First-principles data

Compound & Case & Theory & Remark & Full width at half maximum of the emission band at 0 K for hole capture at charge -1 [eV] \\
\hline
monoclinic hafnium oxide & Ag interstitial, overall spin moment 1 μB when the defect charge is 0, 0 μB when it is -1 & DD-r²SCAN & one charge is never the lowest (negative U); one vibration describes it poorly; the host also self-traps holes; such values missed their lab check & 0.47 \\